Simulation summary

titanium selenide (Ti2Se3) (#11), neutral Ti_{i} defect, 30-atom cell, Se-rich / r2SCAN+rVV10 (remark: doubtful: it includes the strain energy of another functional's geometry) / formation energy 2.5 eV
Zr5C3N2 (#12), Nb_{Zr} defect (site 3 of 3), 1 in 15 / r²SCAN / ΔE_sub 1.3 eV
Ag-Ga-Al compound Ag3GaAl2 (#59), (010) face, 13.1 Å film / GGA-PBEsol / density of states within about 0.2 eV of the Fermi energy 0.244 states/eV per atom
Bi3Sb3Se2Te7 (#156), S_{Te} defect (site 7 of 7), 1 in 21 / r2SCAN0 / calculated maximum bandgap in the neighbourhood of the Fermi energy 1.331 eV / calculated E_gap (HOMO-LUMO) 1.331 eV
strontium manganese zirconium nitride (SrMnZrN3) (#11), (010) face, 9.9 Å film / GGA-PBEsol (remark: doubtful) / ionization potential (IP) 3.2 eV
potassium gold sulfide (KAuS3) (#15), neutral V_{K} defect, 30-atom cell, from the pure elements / r2SCAN+D3(BJ)-ATM (remark: doubtful: it includes the strain energy of another functional's geometry) / formation energy 3.7 eV
lanthanum yttrium sulfide (La5Y3S8) (#166) / r²SCAN / lattice parameter a 8.072 angstrom / c-axis lattice parameter 20.25 angstrom
lanthanum ruthenium gallium carbide (La2Ru2Ga2C) (#12), (100) face, 12.9 Å film / N12 / density of states within about 0.2 eV of the Fermi energy 0.656 states/eV per atom